tantalum nitride (Fm-3m, No. 225), pure shear stress on the (110) plane in the [1-10] direction
functional: r2SCAN
remark: in r2SCAN the structure is unstable, or nearly so, even before it's strained
bond distance r_Ta–N (bond with the largest elongation, shear strain 0%): 2.198 angstrom
bond distance r_Ta–N (bond with the largest elongation, shear strain 1.4%): 2.214 angstrom
bond distance r_Ta–N (bond with the largest elongation, shear strain 3.5%): 2.240 angstrom
bond distance r_Ta–N (bond with the largest elongation, shear strain 7%): 2.288 angstrom
bond distance r_Ta–N (bond with the largest elongation, shear strain 10.5%): 2.344 angstrom
bond distance r_Ta–N (bond with the largest elongation, shear strain 12.2%): 2.373 angstrom